1. SnAl2CdO6 (P-3m1): HSE06+D3(BJ) (remark: doubtful: it includes the strain energy of another functional's geometry) formation energy -2.1 eV/atom
2. L12 Rh3Ti: AM05 formation energy -0.6 eV/atom
3. KAlTe2 (I4/mcm): PET-MAD-S 1.6 (machine-learned potential) formation energy -1.0 eV/atom
4. AgNa4I5 (Immm): PET-MAD-S 1.6 (machine-learned potential) formation energy -1.4 eV/atom
5. Sn2Ni3Cu3 (Fmmm): vdW-DF2 formation energy 0.1 eV/atom
6. LuSrBaAsO6 (F-43m): PBEsol formation energy -2.7 eV/atom
7. YInO2 (R-3m): SevenNet-l3i5 (machine-learned potential) formation energy -1.6 eV/atom
8. MgCaS2 (R-3m): vdW-DF-cx formation energy -2.0 eV/atom
9. Cu2CdGeS4 (I-42m): revTPSS (remark: doubtful: it includes the strain energy of another functional's geometry) formation energy -0.3 eV/atom
10. B5P3AsSb (R3m): MS1 (remark: doubtful: it includes the strain energy of another functional's geometry) formation energy -0.2 eV/atom
11. AlPS4 (P222): r2SCAN+D3(BJ) formation energy -0.7 eV/atom
12. Zr3Co4Zn (R-3m): BEEF-vdW (remark: doubtful: it includes the strain energy of another functional's geometry) formation energy -0.3 eV/atom
13. Al2Ag2La (I4/mmm): LDA formation energy -0.4 eV/atom
14. GaCuLaSr (F-43m): rVV10 formation energy -0.3 eV/atom
15. TiNi4Ge3 (Im-3m): PBEsol formation energy -0.3 eV/atom
16. W2Mo2Se7S (P1): r2SCAN+rVV10 formation energy -0.7 eV/atom